First-principles data

LAK ΔSCF on r2SCAN geometries gives an O atom (of a hydroxyl; neighbours Ga at 1.94 Å (which has 5 O), Zn at 2.05 Å (5 O); H at 0.967 Å; 0.97 Å from the defect) at interstitial H (charge -1; as a hydroxyl; nearest metals Zn at 2.4 Å, Ga at 2.4 Å, Ga at 2.8 Å, Ga at 3.4 Å and Ga at 3.6 Å) in amorphous InGaZnO4 generated with a cooling rate of 270 K/ps (remark: a learned potential made the glass; metals trap two of the electrons, and in HSE06 such forms are almost never as stable as charge +1; includes a lasting rearrangement of the glass; without the cell's charged background, about 0.2 eV higher per unit of positive charge) a core-level O 1s binding-energy shift (relative to its element's mean in the defect-free film) of 1.11 eV.